Calculated properties

HSE06 on r2SCAN geometries gives a Zn atom (bonded to 4 O at 1.89 to 2.05 Å) in amorphous phase of In-Ga-Zn-O with 2:2:1 cation stoichiometry (defect-free, quenched sample 2) (remark: such values missed their lab check; a learned potential made the glass) a ⁶⁷Zn NQCC (C_Q) of -18.2 MHz.
optB88-vdW//rev-vdW-DF2 predicts that CH4 adsorbed on the nitrogen-terminated (10-11) face of epsilon-phase TaN (remark: the same calculation in rev-vdW-DF2 missed its lab check) has an adsorption energy E_ads (negative = bound) of -0.46 eV.